Q: What does r²SCAN give for CuTi₂As₃ [#115]?
A: The L* value is 74, the color coordinate a* is 4, the CIELAB b* (+ yellow, − blue) is -5 and the C* value in CIELAB color space is 6.

Q: What does r²SCAN give for Ga₃V₄Hf₂N₃ [#15]?
A: The number of electrons in occupied 4p states per Ga atom is 2.4, the barycentre of the filled part of the Ga 4p band referenced to the Fermi energy is -3.64 eV, the number of electrons in occupied 2p states per N atom is 4.1 and the barycentre of the filled part of the N 2p band referenced to the Fermi energy is -5.95 eV.

Task: estimate the r²SCAN result for IrHfSc₂ [#63].
Answer: bulk elastic modulus 86 GPa

Task: estimate the r2SCAN+rVV10 result for ordered GeTe₀.₈₇₅Se₀.₁₂₅ [#160].
Answer: ab-plane hole mass 0.17 m₀ and effective hole mass along the crystallographic c axis 0.23 m₀

Task: estimate the r²SCAN result for MoWV [#12].
Answer: single-crystal elastic constant C11 455 GPa, single-crystal elastic constant C12 166 GPa, single-crystal elastic constant C13 168 GPa, single-crystal elastic constant C22 395 GPa, single-crystal elastic constant C23 226 GPa and single-crystal elastic constant C33 399 GPa

Task: estimate the r²SCAN result for Co₂YSiP [#107].
Answer: Im ε_inter at ħω = 3 eV 10 and Im ε_inter at ħω = 5 eV 8.2

Task: estimate the r²SCAN result for Mo5N6 [P63/mcm].
Answer: unscreened Drude plasma frequency ħω_p 1.60 eV, smallest principal value of unscreened ħω_p 1.51 eV, lowest plasmon frequency 13.82 eV, solar absorptance at zero transmittance 52 %, luminous transmittance of a 10 nm thick film 27 % and energy width ΔE of the hyperbolic window 0.00 eV

Q: What does r2SCAN+rVV10 shifted to the HSE06 gap give for ordered Cs₀.₅Rb₁.₅NpS₃ [#12]?
A: The long-wavelength index of refraction is 2.13, the optical permittivity ε_opt is 4.55, the real part of the complex refractive index at 589 nm is 2.29, the birefringence Δn at long wavelengths is 0.198, the Δn(589 nm) is 0.303 and the direct-transition absorption onset at α = 1 × 10⁴ cm⁻¹ is 2.30 eV.